Q: What does DFT-r2SCAN give for a (11-20)-oriented Zr2WVC4 surface (R3m) (4.7 Å thin film)?
A: The average nearest-neighbor distance is 2.097 Å, the geometric slab thickness excluding atomic radii is 3.274 Å and the smallest interatomic separation is 1.963 Å.

Task: estimate the DFT-r2SCAN result for the (001) surface of Nb4CrN5 (I4/m) (8.6 Å film).
Answer: average nearest-neighbor distance 2.128 Å, geometric slab thickness excluding atomic radii 6.978 Å and smallest interatomic separation 2.070 Å

Task: estimate the DFT-r2SCAN result for a (010)-oriented Rb2Cu2ZrS4 surface (C2/m) (5.7 Å thin film).
Answer: average nearest-neighbor distance 2.476 Å, geometric slab thickness excluding atomic radii 6.829 Å and smallest interatomic separation 2.177 Å

Q: What does HSE06+D3 give for an isolated sheet of InGeS3 (P-31m) (number of layers: 1)?
A: The average nearest-neighbor distance is 2.308 Å, the out-of-plane distance between the outermost atoms is 3.368 Å and the cell length a is 6.286 Å.

Task: estimate the DFT-r2SCAN result for a (0001)-oriented Rh surface (R-3m) (13.1 Å thin film).
Answer: average nearest-neighbor distance 2.652 Å, geometric slab thickness excluding atomic radii 10.82 Å and smallest interatomic separation 2.647 Å

Task: estimate the DFT-HSE06 result for the (110) surface of CdF2 (P42/mnm) (7.2 Å film).
Answer: average nearest-neighbor distance 2.176 Å, geometric slab thickness excluding atomic radii 6.714 Å and smallest interatomic separation 2.131 Å

Task: estimate the DFT-PBEsol result for the (100) surface of V4Pd (Fmmm) (6.1 Å film).
Answer: average nearest-neighbor distance 2.427 Å, geometric slab thickness excluding atomic radii 4.942 Å and smallest interatomic separation 2.386 Å

Task: estimate the DFT-r2SCAN result for the (100) surface of BaCuAlSi2 (I-4m2) (6.5 Å film).
Answer: average nearest-neighbor distance 2.655 Å, geometric slab thickness excluding atomic radii 4.837 Å and smallest interatomic separation 2.439 Å

Task: estimate the HSE06+D3 result for a sheet of PtS2 (R-3m) (1 layer).
Answer: average nearest-neighbor distance 2.371 Å, out-of-plane distance between the outermost atoms 2.459 Å and cell length a 3.511 Å

Q: What does DFT-r2SCAN give for a (110)-oriented BaSr3Zn2 surface (P4mm) (8.3 Å thin film)?
A: The average nearest-neighbor distance is 3.322 Å, the geometric slab thickness excluding atomic radii is 5.958 Å and the smallest interatomic separation is 3.194 Å.

Q: What does DFT-r2SCAN give for a (010)-oriented CdHg2Te3 surface (Cc) (6.9 Å thin film)?
A: The average nearest-neighbor distance is 2.794 Å, the geometric slab thickness excluding atomic radii is 5.031 Å and the smallest interatomic separation is 2.787 Å.

Task: estimate the DFT-HSE06 result for a (11-20)-oriented LaAlWO6 surface (P312) (7.6 Å thin film).
Answer: average nearest-neighbor distance 1.871 Å, geometric slab thickness excluding atomic radii 6.961 Å and smallest interatomic separation 1.764 Å